{"compound": "Cl* on clean GaAs(110)", "system": "coverage 0.74 per nm²", "method": "r2SCAN+rVV10", "shortest bond from adsorbate Cl to surface Ga [Å]": 2.18}